First-principles data

[HSE06 hybrid DFT] Ti3V2Mo (Cmmm) (remark: not the ground state; doubtful): average volume per atom = 15 A^3/atom
[OFR2] BaCaPb (No. 129): average volume per atom = 38 A^3/atom
[r2SCAN meta-GGA] ScRhGe (No. 189): average volume per atom = 16 A^3/atom
[rVV10] Cu2Sb2S5 (No. 12): average volume per atom = 23 A^3/atom
[DFT (PBEsol)] La2Cu2GeSn (No. 187): average volume per atom = 23 A^3/atom
[DFT (PBEsol)] BaMg3Ga2 (No. 12): average volume per atom = 25 A^3/atom
[DFT (PBEsol)] PdMnNi3 (No. 44): average volume per atom = 12 A^3/atom
[HSE06+D3] alpha-zirconium nitride iodide (No. 59): average volume per atom = 25 A^3/atom